C₇H₉NO (Pc) was studied in r2SCAN+rVV10, where its computed E_g equals 3.88 eV.